According to HSE06, Pt incorporated on the Al sublattice in ordered Ga0.875Al0.125As (F-43m) (ordered phase of the alloy) (remark: spin-orbit coupling matters here, and is left out; less sure for a partly filled d or f shell; a charge may not be stable) has a transition level above valence band (-1/-2) of 1.30 eV and a transition level below conduction band (-1/-2) of 0.19 eV.
According to rev-vdW-DF2, subsurface H_i in Cu(100) (weakest-bound H at 15.4 atoms/nm² (9/cell), most stable site at 2.15–4.3 Å depth, others still adsorbed) (remark: this method missed its lab check on pure metals; metastable, as a structure with another adatom moved lies lower) has an energy relative to H on the surface of 0.30 eV.
According to HSE06 (partly with r2SCAN force constants) + T-matrix, Ge incorporated on the C sublattice in 4H-SiC (P6_3mc) (polytype 4H, C h-site, defect charge +2, spin 2S = 2) (remark: not checked against measurements; the defect's scattering is probably a little low; a charged defect's resonance can depend on the cell's size; leaves out scattering by the defect's spin or reorientation; rough, as its electronic state depends on the k-points; the force constants are rough) has a lowest resonant phonon-scattering frequency (sharp or broad, from the scattering phase shifts) of 2.2 THz.
According to ωB97M-V/C-PCM//B3LYP-D4, the aqueous cleavage of the Si-H bond of Si(SiH3)2F-H (a cluster model of silicon) by NH2O⁻ (3 further explicit waters, etchant at 1 mol/L, associative path) (remark: this method missed its lab check; no saddle was found, so a constrained structure stands in for it) has a Gibbs energy of the first transition state relative to the separated reactants (Si-O forms and H transfer, 25 °C) of 32.3 kJ/mol.
According to harmonic transition-state theory on r2SCAN+rVV10//rev-vdW-DF2, the reaction Ru(dmbd)(CO)3* → Ru(dmbd)(CO)2* + CO* on Al-terminated RuAl(100) precovered with 14.9 Al per nm² (1.61 nm² cell, dmbd: 2,3-dimethylbutadiene) (remark: the same calculation in rev-vdW-DF2 missed its lab check on clean surfaces' barriers; the surface itself rearranges; an adsorbed state may be short-lived; the saddle has no imaginary mode on a rigid slab; the layer is metastable; the saddle is mainly another motion than the bond's breaking; may be too fast, as any rise to the separated fragments isn't counted) has a log10 of the forward rate constant in s⁻¹ (200 °C) of 3.9, a log10 of the forward rate constant in s⁻¹ (300 °C) of 5.4 and a log10 of the forward rate constant in s⁻¹ (400 °C) of 6.5.
At the RPBE//r2SCAN+rVV10 level, the reaction Ti* + CH3COOH(g) → Ti(CH3COO)* + H* (on O) at a top Ti atom (originally bonded to 5 O) on clean anatase TiO2(101) (1.55 nm² surface cell) (remark: not checked against measurements) shows a reaction energy of the ligand's uptake of -0.25 eV.
According to r2SCAN, a Ga atom (bonded to 4 O at 1.84 to 1.90 Å) (the lower in coupling of 2 such) in amorphous Ga2O3 (defect-free, quenched sample 7) (remark: such values missed their lab check; a learned potential made the glass; the sign means little, as η is near 1) has a quadrupole coupling C_Q of ⁷¹Ga of -14.7 MHz and a field-gradient asymmetry η of 0.97.
At the HSE06 on r2SCAN geometries level, a Zn atom (bonded to 4 O; to 5 O without the defect; 2.03 Å from the defect) at an O vacancy (charge +2; the missing O was bonded to 1 In and 3 Zn; nearest metals Zn at 2.0 Å, Zn at 2.1 Å, Zn at 2.5 Å, In at 2.8 Å and In at 2.9 Å) in amorphous indium zinc oxide with an atomic In:Zn ratio of 1:2 (remark: such values missed their lab check; a learned potential made the glass; includes a lasting rearrangement of the glass) shows a quadrupole coupling C_Q of ⁶⁷Zn of -18.9 MHz.